First-principles data

[r2SCAN, of the electrons alone, at long wavelengths] Al2O3 (Cm, #8): optical anisotropy Δn = 0.033, index of refraction = 1.688 [experiment: Al2O3 (corundum, R-3c): size of the birefringence 0.008 (single crystal, visible), refractive index 1.76 (average value)]
[r2SCAN, of the electrons alone, at long wavelengths] HBO2 (Cc, #9): optical anisotropy Δn = 0.086, index of refraction = 1.641 [experiment: HBO2 (phase not stated): refractive index 1.619 (at 589 nm)]
[HSEsol, of the electrons alone, at long wavelengths] Cu2ZnTiS4 (P-42m, #111): optical anisotropy Δn = 0.309, index of refraction = 2.601
[r2SCAN, of the electrons alone, at long wavelengths] AgTeO3 (P21/m, #11): optical anisotropy Δn = 0.134, index of refraction = 2.242
[r2SCANh, of the electrons alone, at long wavelengths] Ca7(CN2)3F8 (C2/m): optical anisotropy Δn = 0.234, index of refraction = 1.616
[r2SCAN, of the electrons alone, at long wavelengths] ordered NaSn0.5Ge0.5I1.5Br1.5 (R3, #146): optical anisotropy Δn = 0.007, index of refraction = 2.138
[r2SCAN, of the electrons alone, at long wavelengths] AlN (F-43m): optical anisotropy Δn = 0.000, index of refraction = 2.062 [experiment: AlN (P63mc): refractive index 2.15 (at 413.3 nm)]
[r2SCANh, of the electrons alone, at long wavelengths] CaMg2P2 (P-3m1, #164): optical anisotropy Δn = 0.054, index of refraction = 2.591